First-principles data

Ti<sub>2</sub>Fe<sub>3</sub>Al (space group P4/mmm), uniaxially strained by +3% along [001] by WC => volume 12.4 Å3/atom
copper aluminum oxide (space group C2) by PBEsol (remark: doubtful: the gap is so narrow that the bands may be inverted) => average electron effective mass 0.64 m_0